DFT results

At the DFT (r2SCAN) level, Zr5ReOs4 (C2/m) shows a Drude plasma frequency calculated with r2SCAN of 5.38 eV, a r2SCAN resistivity of a square wire of width 8 nm at room temperature of 21.7 uOhm cm, a Ziman resistivity ρe-ph at T = 77 K of 0.45 uOhm cm, a Drude relaxation time at room temperature (r2SCAN) of 55.4 fs, a temperature coefficient of resistivity (TCR) due to electron-phonon scattering at room temperature, calculated with r2SCAN of 0.365 % per K and a ρ_max/ρ_min over crystal directions in r2SCAN of 1.08. At the DFT (r2SCAN) level, NdB2C (P42/mbc) shows a Drude plasma frequency calculated with r2SCAN of 2.47 eV, a phonon-limited resistivity at 77 K from the Ziman formula (r2SCAN) of 5.15 uOhm cm, a Drude relaxation time at room temperature (r2SCAN) of 13.3 fs, a phonon-limited (1/ρ)(dρ/dT) at room temperature of 0.481 % per K, a ρ_max/ρ_min over crystal directions in r2SCAN of 2.66 and an electrical resistivity due to phonon scattering at room temperature in the direction of highest conductivity, calculated with r²SCAN of 35.16 uOhm cm. According to the bands' velocities (r2SCAN, with PBEsol's spin-orbit correction), rhombohedral LuScSbAs (R3m, rhombohedral) (spin-orbit: if heavy) has a Drude plasma frequency calculated with r2SCAN of 2.57 eV. At the DFT (r2SCAN) level, Li4Mg2GaAl (Cmm2) shows a Drude plasma frequency calculated with r2SCAN of 6.03 eV, a phonon-limited resistivity at 77 K from the Ziman formula (r2SCAN) of 1.11 uOhm cm, a Drude relaxation time at room temperature (r2SCAN) of 14.7 fs, a temperature coefficient of resistivity (TCR) due to electron-phonon scattering at room temperature, calculated with r2SCAN of 0.391 % per K, a ρ_max/ρ_min over crystal directions in r2SCAN of 1.13 and an electrical resistivity due to phonon scattering at room temperature in the direction of highest conductivity, calculated with r²SCAN of 8.80 uOhm cm. At the the bands' velocities (r2SCAN, with PBEsol's spin-orbit correction) level, cubic LuHf7Os8 (Pm-3m, cubic) (spin-orbit: if heavy) shows a Drude plasma frequency calculated with r2SCAN of 4.14 eV. At the the bands' velocities (r2SCAN, with PBEsol's spin-orbit correction) level, HfTaN (P3m1) (spin-orbit: if heavy) shows a Drude plasma frequency calculated with r2SCAN of 3.35 eV. According to DFT (r2SCAN), Hf2Te (C2/m) has a Drude plasma frequency calculated with r2SCAN of 2.11 eV, a r2SCAN resistivity of a square wire of width 8 nm at room temperature of 84.4 uOhm cm, a phonon-limited resistivity at 77 K from the Ziman formula (r2SCAN) of 23.74 uOhm cm, a Drude relaxation time at room temperature (r2SCAN) of 9.5 fs, a temperature coefficient of resistivity (TCR) due to electron-phonon scattering at room temperature, calculated with r2SCAN of 0.345 % per K and a ρ_max/ρ_min over crystal directions in r2SCAN of 3.24. At the the bands' velocities (r2SCAN, with PBEsol's spin-orbit correction) level, Pt3Te4 (P-3m1) (spin-orbit: if heavy) shows a Drude plasma frequency calculated with r2SCAN of 3.21 eV. At the the bands' velocities (r2SCAN, with PBEsol's spin-orbit correction) level, B2 HfRu (Pm-3m) (spin-orbit: if heavy) shows a Drude plasma frequency calculated with r2SCAN of 4.05 eV. According to the bands' velocities (r2SCAN, with PBEsol's spin-orbit correction), orthorhombic HfZrAl5Si (Pmm2, orthorhombic) (spin-orbit: if heavy) has a Drude plasma frequency calculated with r2SCAN of 3.50 eV. At the the bands' velocities (r2SCAN, with PBEsol's spin-orbit correction) level, cubic PdPtCu6 (Fm-3m, cubic) (spin-orbit: if heavy) shows a Drude plasma frequency calculated with r2SCAN of 6.18 eV. According to DFT (r2SCAN), monoclinic Sc5O6 (C2/m, monoclinic) has a Drude plasma frequency calculated with r2SCAN of 4.59 eV, a r2SCAN resistivity of a square wire of width 8 nm at room temperature of 40.7 uOhm cm, a Ziman resistivity ρe-ph at T = 77 K of 1.78 uOhm cm, a Drude relaxation time at room temperature (r2SCAN) of 7.2 fs, a temperature coefficient of resistivity (TCR) due to electron-phonon scattering at room temperature, calculated with r2SCAN of 0.444 % per K and a ρ_max/ρ_min over crystal directions in r2SCAN of 1.48.